Simulation summary

## NbSe2 (space group Pa-3)
rev-vdW-DF2 results
electronic DOS in a window of about ±0.4 eV centered on the Fermi energy: 1.155 states/eV per atom
energy relative to the 1T phase: 410.6 meV/atom

## Nb2W2S7Se (space group P3m1), +5.4% shear strain between [1-100] and [0001]
r2SCAN+D3(BJ) results
electronic DOS in a window of about ±0.4 eV centered on the Fermi energy: 0.359 states/eV per atom
E_strain: 1.784 meV/atom
shear stress: 0.366 GPa

## Ta2VCo3 (space group P63/mmc)
r2SCAN results
electronic DOS in a window of about ±0.4 eV centered on the Fermi energy: 1.085 states/eV per atom

## Pd3Au2Al (space group Cmmm), -3% biaxial strain in the (001) plane
rMS-RPBEl results
electronic DOS in a window of about ±0.4 eV centered on the Fermi energy: 0.344 states/eV per atom